Simulation summary

[LDA+U] baddeleyite-type TiO₂, (0 0 1) slab, thickness t = 9.9 Å (remark: doubtful: the cells may differ in a second way, such as a distortion that only some of them made, so their differences needn't come from the stated change): electron affinity χ = 4.61 eV; vs experimental value: TiO2 (rutile, P42/mnm): electron affinity 4 eV (single crystal, vacuum-reduced n-type, derived using Au work function 4.9 eV, Au Schottky barrier height)